calcium manganite(100) surface (Pnma, No. 62), t_film = 10.6 Å
functional: PBEsol
remark: not the ground state
surface energy per unit area: 1.13 J m-2